crystal	symmetry	case	theory	quadrupole coupling eQVzz/h of ¹⁷O [MHz]	net spin on the atom (in its Voronoi cell) [electrons]
monoclinic HfO2	P21/c	Sr on Hf's site next to W on Hf's site, charge -1, spin 1/2, about C1 symmetry, nucleus: O with 1 W at 1.95 Å and 2 Hf at 2.14 to 2.16 Å, 1.95 Å from the atom with the most spin	r2SCAN on HSE06 geometries	-2.74	0.038